formula & case & theory & remark & sole stable charge state within the Si0.5Ge0.5 band gap [e] \\
\hline
a Si dangling bond (backed by three O) with added H near the interface of SiO2 on Si0.5Ge0.5(001) strained to Si & 3.2 Å into the amorphous SiO2 from interface 2 & r2SCAN meta-GGA & one site in one model; shallow levels aren't counted; a lower structure may be missing & 0.00 \\